Simulation summary

With rev-vdW-DF2, we obtain for Hf(OMe)4 adsorbed on bare Cu(111) (associative (non-dissociative) adsorption at 1.14 nm⁻²) (remark: the same calculation in r2SCAN+rVV10 missed its lab check; counts from the monomer, though the vapour can be largely dimers) an adsorption energy (negative if bound) of -0.96 eV.
With ωB97M-V without VV10//ωB97X-D3(BJ), we obtain for gaseous SnOCl2 (name: dichlorooxotin) a dipole moment of 2.57 D.
With DD-PBE0, we obtain for amorphous indium zinc oxide (In:Zn = 1:1 in atomic ratio) with interstitial oxygen (at a site where it rests at charge 0 as a peroxide ion, with O bonded to Zn at 2.08 Å, In at 2.18 Å, and O bonded to Zn at 1.96 Å, In at 2.19 Å, Zn at 2.36 Å, Fermi level at the conduction band minimum, against ½O2) (remark: a learned potential made the glass; not checked against measurements, and a related check on crystals missed; one site in one model) a formation energy (charge 0) of 1.01 eV and a formation energy (charge -2) of -0.92 eV.
With transition-state theory on r²SCAN+rVV10, we obtain for the reaction Mo(CO)6 → Mo(CO)5* + CO at a full inhibitor layer of 2,2,6,6-tetramethyl-3,5-heptanedione (enol) (bound by Hthd + OH* → C11H19O2* + H2O; 1.8 per nm²), less one molecule per cell, on a-Al2O3 with a surface OH coverage of 7.2 per nm² (surface cell area 1.11 nm², p = 10 Pa) (remark: not checked against measurements; one patch of a glass that a learned potential made; the slab has a lower form; with estimated vibrations) a log10 of the net rate per site in s⁻¹, ignoring competing reactions (150 °C) of -6.3, a log10 of the net rate per site in s⁻¹, ignoring competing reactions (250 °C) of -5.2 and a log10 of the net rate per site in s⁻¹, ignoring competing reactions (350 °C) of -4.5.
With scalar-relativistic MP2, we obtain for an isolated pair of neutral Be and Xe atoms (lowest electronic state found, classical scattering by the repulsive part of the potential, by centre-of-mass energy) (remark: not checked against measurements; less sure, as one determinant describes the pair poorly) a momentum-transfer cross section (at 1000 eV) of 0.640 Å² and a momentum-transfer cross section (at 3000 eV) of 0.259 Å².
Calculations on an interstitial Mo atom (Mo_i) in 4H-silicon carbide (μ_tot(q = +3) = 3 μB, μ_tot(q = +2) = 2 μB) with DD-r²SCAN (remark: the spin is unsure; such values missed their lab check) yield a vertical emission energy if radiative (electron capture at charge +3) of 2.64 eV, a vertical photoionization energy (electron release from charge +2) of 3.32 eV, a vertical emission energy if radiative (hole capture at charge +2) of 0.18 eV and a vertical photoionization energy (hole release from charge +3) of 0.86 eV.
With LAK with a full core hole on r²SCAN geometries, we obtain for an O atom (neighbours Ga at 1.85 Å (which has 4 O), In at 2.13 Å (5 O), In at 2.22 Å (6 O)) in non-crystalline InGaZnO4 (defect-free melt-quenched model 1, after rearrangement to a lower-energy configuration, 1 eV broadening, energies calibrated against the measured peak of ZnO) (remark: such values missed their lab check; a learned potential made the glass) an onset of the O K-edge absorption (where the cross-section reaches 0.25 Mb) of 531.45 eV, a centroid of the O K-edge absorption (over 528 to 548 eV) of 538.33 eV, a peak energy of the O K-edge absorption (1st of 3 peaks) of 533.1 eV, a peak energy of the O K-edge absorption (2nd of 3 peaks) of 535.7 eV and a peak energy of the O K-edge absorption (3rd of 3 peaks) of 539.5 eV.
With RPBE, we obtain for an As• defect bonded to one each of Al, Ga and In near the Al2O3/In0.5Ga0.5As(001) (As-terminated) interface (1.0 Å into the In0.5Ga0.5As from interface 2, the lower As-terminated (001) face of In0.5Ga0.5As against Al2O3, total charge 0, reaction: As• + H2 → As-H + H) (remark: one path at one site in one model; the released atom ends up bonded, not free; the end is hardly a minimum; no saddle lies above both ends; not checked against measurements) a reverse barrier of 0.00 eV.
With B3LYP-D4/C-PCM, we obtain for the aqueous cleavage of the Zr-N bond of Zr(OH)3-NH2 (a cluster model of the oxidised surface of a nitride of Zr) by HCl (3 further explicit waters, etchant at 1 mol/L, its parts already together, a path on which the metal first binds the new group) (remark: this method missed its lab check; the metal has fewer neighbors than in many solids, so may react far more easily than its film; the metal may hold too few waters; ωB97M-V's barriers on metals are below measured ones) a Gibbs energy rise at 25 °C (between the two points that set ωB97M-V's barrier) of 58.1 kJ/mol.
With r²SCAN+rVV10//rev-vdW-DF2, we obtain for the dissociation of adsorbed Al(CH3) into adsorbed Al and CH3 on the Ru(10-11) surface (remark: this method puts whole depositions too far uphill) a reaction energy (each species adsorbed separately) of -0.27 eV.
Calculations on Si–Cl bond cleavage in Si(OH)3-Cl by HF2⁻ in aqueous solution (associative pathway, 3 additional explicit waters, etchant concentration 1 mol/L) with ωB97M-V/SMD//B3LYP-D4 (remark: this method missed its lab check; the change with temperature is unreliable) yield a Gibbs energy barrier at 80 °C (largest rise from the reactants or any minimum reached first) of 35.9 kJ/mol and a log10 of the Eyring rate per bond in s⁻¹ (80 °C, 1 mol/L of etchant) of 7.6.
With transition-state theory on r²SCAN+rVV10, we obtain for the reaction [C5H8O2]H* + RuO4 → [C5H8O2]ORuO2(OH)* at a full inhibitor layer of pivalic acid (bound by tBuCOOH + OH* → C5H9O2* + H2O; 2.8 per nm²) on a-SiO2 with a surface OH coverage of 4.1 per nm² (surface cell area 1.45 nm², p = 10 Pa) (remark: not checked against measurements; one patch of a glass that a learned potential made; the slab has a lower form; with estimated vibrations) a Arrhenius activation energy of the reaction from the adsorbed state (250 °C) of 1.35 eV, a log10 of the prefactor of the reaction from the adsorbed state in s⁻¹ (250 °C) of 12.2, a log10 of the rate constant of the reaction from the adsorbed state in s⁻¹ (250 °C) of -0.8, a log10 of the reverse rate constant in s⁻¹ (250 °C) of -6.2 and a log10 of the reaction probability per collision (250 °C) of -11.8.
Calculations on the gas-phase dissociation (SiMe2OMe)2O⁻ (in loosely held pieces) → CH3Si(O)(CH3)OCH3 + SiMe2(OMe)⁻ (parent molecule: 1,3-dimethoxytetramethyldisiloxane) with ωB97M-V//ωB97X-D3(BJ) (remark: not checked against measurements; the ion is at best metastable) yield a dissociation energy at 0 K of 4.66 eV.
Calculations on Al(C2H5)F/IrAl(110) with mixed Al/Ir termination with RPBE//rev-vdW-DF2 (remark: the same calculation in rev-vdW-DF2 missed its lab check) yield a formation energy (against Al(s), CH4(g), HF(g) and H2(g)) of -1.17 eV.
Calculations on gaseous RuCl(OH) (name: chloro(hydroxo)ruthenium) with r²SCAN-D4//ωB97X-D3(BJ) (remark: not checked against measurements) yield a vertical ionization energy of 9.38 eV, an adiabatic ionization energy of 8.90 eV, a vertical electron affinity of 1.82 eV, an adiabatic electron affinity of 1.93 eV and an anion vertical detachment energy of 2.02 eV.
With a mean-field microkinetic model on r²SCAN+rVV10//rev-vdW-DF2 (worse than guessing on published processes), we obtain for thermal ALD of NiSi on Ni/Si-terminated NiSi(111) from Ni(tmeda)Cl2, then SiH3CH3 (doses: 10 Pa for 2 s then 100 Pa for 10 s, with 5 s purges, tmeda: tetramethylethylenediamine) (remark: this model missed its lab check; growth from the precursor alone may be false; the model has no sink for the precursor's carbon, so any that stays limits growth; some by-products' volatility is assumed; the precursor may be bound too weakly, as this method favours another spin; no growth of NiSi, with solid C favoured; that may be false, as this functional puts deposition too far uphill) a net Ni growth per cycle (200 °C) of 0.00 atoms/nm² and a net Si growth per cycle (200 °C) of 0.00 atoms/nm².
Calculations on a single H substituting for one O in amorphous Ga–Zn oxide of composition Ga:Zn = 1:2 with HSE06 (relaxed in HSE06) (remark: a learned potential made the glass; not checked against measurements; the RPA puts such levels lower in energy; some of its traps are shallow in r2SCAN, and may ionise in a larger cell) yield a standard deviation over sites of the transition level (+1/-1) of 0.21 eV and a standard deviation over sites of the transition level (+1/-1, after any downhill hop at each charge) of 0.29 eV.
With HSE06 at r²SCAN's lattice, we obtain for N on O's site next to interstitial H in monoclinic HfO2 in P21/c (charge +2, at a 3-fold site of O, C1 symmetry, local vibrational mode: the 2nd highest of 3, a bend or wag of H across its bond to N) a harmonic wavenumber of 1482 cm-1.
With r²SCAN+rVV10, we obtain for t-phase Hf0.5Zr0.5O2 (P42/nmc) with 6.25% Sc (cation-site basis) and 1.56% compensating O vacancies (O-site basis) (polar-phase (001) in-plane lattice, ε∥ = 0%, this phase in its lowest-energy epitaxial orientation, single quasirandom Hf15Zr15Sc2O63 supercell) an effective coordination number of Sc of 6.1, a mean bond length of Sc of 2.146 Å, an effective coordination number of Hf of 6.4, a mean bond length of Hf of 2.128 Å, an effective coordination number of Zr of 6.5 and a mean bond length of Zr of 2.152 Å.
With detailed balance with unit sticking on rev-vdW-DF2, we obtain for HCOOH on Co(0001) (remark: this method missed its lab check on binding energies) a log10 of the desorption rate constant in s⁻¹ (200 °C) of 9.8, a log10 of the desorption rate constant in s⁻¹ (300 °C) of 10.9 and a log10 of the desorption rate constant in s⁻¹ (400 °C) of 11.6.
With RPBE//rev-vdW-DF2, we obtain for Sc2C3 in I-43d (remark: not checked against measurements; has imaginary modes) a harmonic free energy of formation at 200 °C of -0.304 eV/atom, a harmonic free energy of formation at 300 °C of -0.310 eV/atom and a harmonic free energy of formation at 400 °C of -0.317 eV/atom.
With rev-vdW-DF2, we obtain for the reaction Al(CH3CH(CH2)CH3)3* + Ti(N(CH3)2)2Cl2* → Al(CH3CH(CH2)CH3)3Cl* + Ti(N(CH3)2)2Cl* on Al-terminated γ-TiAl(110) (remark: this method puts whole depositions too far uphill) a reaction energy (each species adsorbed separately) of 0.06 eV.
With r²SCAN on HSE06 geometries, we obtain for an interstitial H atom neighboring a N antisite on the O site (H_i–N_O) in disilicon dinitride oxide in Cmc21 (charge +1, spin 1/2, about Cs symmetry, nucleus: N with 3 Si at 1.70 to 1.74 Å, 2.74 Å from the atom with the most spin, mean of 2 alike) a quadrupole coupling eQVzz/h of ¹⁴N of -1.64 MHz and a net spin on the atom (in its Voronoi cell) of 0.057 electrons.
With transition-state theory on r²SCAN+rVV10, we obtain for the reaction Mo(CO)6 → Mo(CO)5* + CO at a full inhibitor layer of butanoic acid (bound by nPrCOOH + NH2* → C4H7O2* + NH3; 4.3 per nm²) on amorphous Si3N4 with 4.3 NH2 and 4.3 NH per nm² (1.16 nm² cell, gas at 10 Pa) (remark: not checked against measurements; its edge-sharing tetrahedra may be unusually reactive; one patch of a glass that a learned potential made; the slab has a lower form; with estimated vibrations) a log10 of the prefactor of the reaction from the adsorbed state in s⁻¹ (250 °C) of 12.2 and a log10 of the rate constant of the reaction from the adsorbed state in s⁻¹ (250 °C) of -10.9.
Calculations on polar orthorhombic (Pca21) Hf0.5Zr0.5O2 with Er on 18.8% of the cation sites and compensating vacancies on 4.69% of the O sites (fully relaxed Hf13Zr13Er6O61 supercell, one special quasi-random structure) with LDA (remark: not checked against measurements; the polar phase is strongly distorted; a more distorted form of the stress-free polar phase is lower) yield a Hill bulk modulus of 202 GPa and a Hill shear modulus of 87 GPa.
With r²SCAN-D4//ωB97X-D3(BJ), we obtain for the gas-phase reaction WF6 + SiF(OH)(OSiH3)2 → W(OSiF(OSiH3)2)F5 + HF (second reactant: a molecular model of a silanol beside a fluoride; surface modeled: silica) (remark: not checked against measurements) a reaction enthalpy at 298 K of 0.1 kJ/mol.
With ωB97M-V//ωB97X-D3(BJ), we obtain for gaseous AlH3(CO) (name: carbonyltrihydridoaluminium) (remark: not checked against measurements) a vertical ionization energy of 10.83 eV, an adiabatic ionization energy (the cation is in loosely held pieces) of 8.98 eV, an adiabatic electron affinity of 0.66 eV and an anion vertical detachment energy of 1.66 eV.
With HSE06 on r²SCAN geometries, we obtain for an O atom (bonded to 2 In, 1 Ga and 1 Zn at 1.90 to 2.25 Å) in amorphous In-Ga-Zn oxide (In:Ga:Zn = 2:2:1) (defect-free, quenched sample 1) (remark: such values missed their lab check; a learned potential made the glass) a quadrupole coupling C_Q of ¹⁷O of -2.59 MHz.
With B2GP-PLYP-D3(BJ)//ωB97X-D3(BJ), we obtain for the electron-attachment-induced fragmentation of vapor-phase NbOCl2 into NbOCl⁻ and neutral Cl (remark: not checked against measurements) a thermochemical threshold energy at 0 K of 3.32 eV.
With r²SCAN+rVV10//rev-vdW-DF2, we obtain for the loss of one Cl atom from adsorbed SiCl2 to the Si/Ti-terminated Ti5Si3(0001) surface, leaving SiCl* and Cl* (remark: the same calculation in rev-vdW-DF2 missed its lab check; run without spin, with rev-vdW-DF2's change with spin added; the program warned about an electronic state; the barrier may be too low, as DFT didn't follow the whole path; the saddle is mainly another motion than the bond's breaking) an activation barrier from the adsorbed reactant of 0.63 eV and an energy of the transition state relative to the gas-phase reactant of -3.27 eV.
With r²SCAN, we obtain for molybdenum disilicide in I4/mmm (C11b crystal, compressed along [110], cell otherwise free to relax) (remark: past the first instability in r2SCAN) a shortest Si-Si distance (among the unstrained crystal's neighbours, at the highest stress) of 2.31 Å, a longest Si-Si distance (among the unstrained crystal's neighbours, at the highest stress) of 2.89 Å, a shortest Mo-Si distance (among the unstrained crystal's neighbours, at the highest stress) of 2.35 Å and a longest Mo-Si distance (among the unstrained crystal's neighbours, at the highest stress) of 2.81 Å.
Calculations on the first transition state in the aqueous cleavage of the Si-N bond of Si(NHSiH3)2(NH2)-NH2 (a cluster model of silicon nitride) by OH⁻ (3 further explicit waters, etchant at 1 mol/L, associative path; at this point: Si-O forms) with ωB97M-V/SMD//B3LYP-D4 yield a Si-N Wiberg bond order (bond to the leaving group) of 0.73, an intrinsic atomic orbital charge on the central Si of 1.71 e, an intrinsic atomic orbital charge on the leaving N of -0.99 e and a Si-O Wiberg bond order (forming bond) of 0.16.